DFT results

| Formula | Space group | System | Theory | Remark | Result |
|---|---|---|---|---|---|
| CaCrF5 | C2/c | neutral F vacancy, site 8f at 0.23 0.02 0.62, F-rich | r2SCAN+U | - | change of net moment 1 μB |
| Ba2SrCaSe4 | P2/m | (20-1) surface, ending in half a plane of Ba over Se | r2SCAN+rVV10 | - | tensile surface stress averaged over directions 0.3 N/m |
| Sr6FeIr2O12 | C2/m | - | DFT-r2SCAN | - | magnetisation 0.32 T; spin polarisation at Fermi level -100 % |
| RhPoAt | C2/m | - | r2SCAN+rVV10 | - | layer electron affinity 3.93 eV; layer thickness between outermost nuclei 3.25 Å; layer spacing in the crystal 6.23 Å; shortest contact between layers 3.95 Å |
| LaMnN2 | Pmmn | (101)-oriented surface, terminated by La over MnN | DFT-r2SCAN | The ionisation energy lies outside the usual range, so it may be wrong | surface energy 1.21 J/m2 |
| NaDySe2 | R-3m | Br on Se's site | DFT-HSE06 | 4f levels left out | transition level above valence band (+1/0) 2.58 eV; transition level below conduction band (+1/0) 0.04 eV |
| GaTi3N2 | P6_3/mmc | (10-10)-oriented surface, terminated by 0.5 Ga (out of GaTi) over Ti (out of TiN), N (out of TiN), Ga0.5Ti (out of GaTi) and TiN | DFT-r2SCAN | - | work function 3.56 eV |
| Fe5Ga2B2 | Cmce | (001)-oriented surface, terminated by 2 Fe over B | DFT-r2SCAN | - | work function 4.43 eV |
| Nd2HgO4 | C2/m | (311)-oriented surface, terminated by 0.5 O (out of NdO) over half a layer of Hg, O, NdO0.5 (out of NdO) and NdO, from the bulk band edges | DFT-HSE06 | 4f levels left out | ionization energy 6.39 eV |
| HoIr2Si2 | P4/nmm | (101) surface, ending in IrSi over IrSi and IrSi | DFT-r2SCAN | - | work function 5.06 eV |
| Magnéli phase trivanadium pentoxide | P2/c | neutral oxygen monovacancy (v_O), site 4g at 0.42 0.15 0.86, O-rich | r2SCAN+U | - | defect formation energy 5.17 eV |
| LaY7O12 | C2/c | (011)-oriented surface, terminated by 3 O over 6 O | DFT-r2SCAN | - | filled surface states above valence top 0.47 eV; empty surface states below conduction bottom 0.60 eV; tensile surface stress averaged over directions 0.8 N/m |
| 3C-SiC | F-43m | interstitial Na, in the growth that favours it most | r2SCAN with HSE06 band edges | - | formation energy with Fermi level in mid gap 6.31 eV |
| rock-salt scandium monosulphide | - | dilute Sn solute | DFT-r2SCAN | it replaces S | heat of solution at saturation 1.08 eV; change of volume 15.2 Å³ per solute atom |
| HgInAsSe | R3m | tin dopant on an indium site (Sn_In) | DFT-HSE06 | - | transition level above valence band (+1/0) 0.20 eV; transition level below conduction band (+1/0) 0.00 eV |
| Ti3Ga2Al | Cmmm | (110)-oriented surface, terminated by half a layer of Al over Ti | DFT-r2SCAN | - | tensile surface stress averaged over directions 1.9 N/m |
| Ge(TeO3)2 | P2_1/c | hydrogen at an interstitial site (H_i) | r2SCAN with HSE06 band edges | - | zero phonon line (hole capture at charge 0) 3.61 eV; relaxation energy (hole capture at charge 0) 1.82 eV; emission peak if radiative (hole capture at charge 0) 1.78 eV; emission width at 300 K (hole capture at charge 0) 0.79 eV |
| WRu3 | P-6m2 | (10-10)-oriented surface, terminated by WRu over 2 Ru and, on the other side, terminated by 2 Ru over WRu | DFT-r2SCAN | - | mean surface energy 2.87 J/m²; mean tensile surface stress averaged over directions 4.2 N/m |
| Zn3BeTe4 | I-42m | iron dopant on a zinc site (Fe_Zn), site 2a at 0 0 0, in the growth that favours it most | r2SCAN+rVV10 with HSE06 band edges | - | formation energy with Fermi level in mid gap 0.41 eV |
| Pb2O3 | P21/c | (001) surface, ending in Pb (out of PbO) over O, O (out of PbO), Pb, O, O, Pb, PbO, O, O, PbO and Pb | DFT-r2SCAN | - | surface energy 0.60 J/m2 |
| ZnxMg1−xTiO3 (x = 0.875) | R-3 | random alloy | DFT-HSE06 | - | calculated band gap with spin-orbit coupling 4.80 eV; calculated least direct gap 4.85 eV; calculated gap bowing 0.42 eV |
| C7H10N2 | P2_1/c | - | r2SCAN+rVV10 with HSE06 band edges | - | p type limit above valence band 0.48 eV |
| BaZr0.7Si0.3(PO4)2 | C2/m | random alloy | DFT-r2SCAN | - | mixing energy 13.1 meV/atom; interaction parameter 0.751 eV per shared site; density 3.87 g/cm³; volume above Vegard's law 0.2 % |
| Ga2AlN3 | Imm2 | Ni on Ga's site | r2SCAN with HSE06 band edges | - | emission width at 300 K (hole capture at charge -1) 0.44 eV |
| Ag2V3TeS6 | Pm | - | DFT-r2SCAN | - | net moment 0.00 μB/atom |
| zinc-blende SiGe | F-43m | interstitial F next to interstitial O, an ordered alloy | DFT-r2SCAN | F_i(+1) can rearrange into a lower defect; F_i can rearrange into a lower defect | binding energy (positive if they attract) (F_i(+1) + O_i(0) → F_i–O_i(+1)) 0.74 eV |
| eta-Cu2In | - | (21-30)-oriented surface, terminated by 2 Cu over CuIn | DFT-r2SCAN | - | work function 4.50 eV |
| Fe1−xPtx (x = 0.254) | Fm-3m | random alloy | DFT-r2SCAN | The cell didn't keep the structure that is given, since it was strained by 25%, so its values are those of a distorted form | mean lengths of the given structures bonds (Fe–Fe) 2.68 Å; mean lengths of the given structures bonds (Fe–Pt) 2.70 Å; mean lengths of the given structures bonds (Pt–Pt) 2.81 Å |
| w-aluminium nitride | - | sulfur dopant on a nitrogen site paired with a lithium dopant on an aluminum site (S_N–Li_Al) | DFT-HSE06 | - | transition level above valence band (+2/+1) 0.41 eV; transition level below conduction band (+2/+1) 5.19 eV; transition level above valence band (+1/0) 0.83 eV; transition level below conduction band (+1/0) 4.77 eV; transition level above valence band (0/-1) 1.32 eV; transition level below conduction band (0/-1) 4.28 eV |
| SrSi7N10 | Pc | N on Si's site, site 2a at 0.65 0.38 0.28, in the growth that favours it most | r2SCAN with HSE06 band edges | further charges may be stable | formation energy with Fermi level in mid gap 8.67 eV |
| corundum-type gallium sesquioxide | - | nitrogen dopant on an oxygen site (N_O) | r2SCAN with HSE06 band edges | - | unpaired electrons (charge +3) 0.00; unpaired electrons (charge +2) 1; unpaired electrons (charge +1) 0.00; unpaired electrons (charge 0) 1; unpaired electrons (charge -1) 0.00 |
| Pb0.867Ag0.133Se | Fm-3m | random alloy | r2SCAN+rVV10 | - | mean nearest neighbour distances (Pb–Se) 3.04 Å; mean nearest neighbour distances (Ag–Se) 2.93 Å |